Within CCSD(T)//ωB97X-D3(BJ), gaseous MgFCl (name: chlorofluoromagnesium) is found to have a vertical ionization energy of 11.84 eV.